Computed values

Crystal	System	Method	Remark	Result
CuAu-type InMg(100)	terminated by half a plane of In over Mg	r²SCAN	-	work function 3.92 eV
fluorite-type cobalt disilicide	isolated W impurity	r²SCAN	it replaces Si; with a chemical potential of -0.25 eV for the replaced atom	heat of solution from its element 0.74 eV